We ran r²SCAN+D3(BJ)-ATM on SrCdOTe (P63mc) and found that its directionally averaged hole effective mass (harmonic mean) is 0.356 m_e. We ran r²SCAN on InAl4P5 (I-4m2) and found that its directionally averaged hole effective mass (harmonic mean) is 0.361 m_e. We ran r²SCAN+D3(BJ)-ATM on In₃Ga₃Sb₂As₂P₂ (#8) and found that its directionally averaged hole effective mass (harmonic mean) is 0.105 m_e and its excess enthalpy over a mechanical mixture of Cm In₃Ga₃Sb₂P₄ and Cm In₃Ga₃Sb₂As₄ is -2.484 meV atom⁻¹. When CaSn₂Se₃ (#71) is calculated with AM05, the directionally averaged hole effective mass (harmonic mean) is 0.141 m_e. We ran optB88-vdW on MgZn₅S₂Se₂Te₂ (#5) and found that its directionally averaged hole effective mass (harmonic mean) is 0.274 m_e. We ran GGA-PBEsol on Sc4NiPt3Sb4 (P-43m) and found that its directionally averaged hole effective mass (harmonic mean) is 0.269 m_e, its G_Hill is 61.62 GPa, its Hill Young's modulus EH is 158.3 GPa, its highest phonon frequency at q = 0 for the cell used in the calculation is 265.4 cm⁻¹, its excess enthalpy over a mechanical mixture of F4̄3m ScPtSb and F4̄3m ScNiSb is 9.931 meV atom⁻¹ and its VRH Poisson's ratio is 0.284. When GaBNAs (#187) is calculated with rev-vdW-DF2 (remark: doubtful: the gap is so narrow that the bands may be inverted), the directionally averaged hole effective mass (harmonic mean) is 0.199 m_e. When Ag2Zn2AlGaSe6 (P1) is calculated with BEEF-vdW (remark: doubtful: the gap is so narrow that the bands may be inverted), the directionally averaged hole effective mass (harmonic mean) is 0.945 m_e.